DFT results

Compound	Space group	Case	Functional	Remark	Result
In2TeS	Pmn21	+2.4% uniaxial strain along [001], other dimensions held	DFT (PBEsol)	-	calculated E_g^dir 1.038 eV
Mg3Zn2O5	I4/mmm	at 6 GPa	DFT (PBEsol)	-	lowest ω_opt(Γ) (< 0 if imaginary) 113.2 cm^-1; Tr(κ_L)/3 at room temperature 17.73 W/(m·K); phonon thermal conductivity κ_ph in the plane normal to c at room temperature 19.80 W/(m·K); mean κ_lat of the monoisotopic crystal at room temperature 18.28 W/(m·K)
WAgNi4	F-43m, #216	-	mBEEF	-	atomic volume 11.9 Å³/atom
CsTlIn2I4	P2/m, #10	+0.5% strain applied along the [010] axis	DFT (PBEsol)	-	atomic volume 43.8 Å³/atom
Rb2SeBr4	I4/mmm, #139	ε_biax = +1% in the (110) plane	DFT (PBEsol)	without LO-TO splitting	highest-frequency Γ mode without LO–TO splitting 180 cm^-1
Be2CuAlTe4	I-42m, #121	at 1.5 gigapascals	PET-OMat-S (machine-learned potential)	-	lowest ω_opt(Γ) (< 0 if imaginary) 70.88 cm^-1
Au5Ni	P4/mmm, #123	-	OFR2	-	density of states within about 0.2 eV of the Fermi energy 0.454 states/eV per atom
SnGeSi4	Imm2, #44	-	r2SCAN meta-GGA	-	atomic volume 22.7 Å³/atom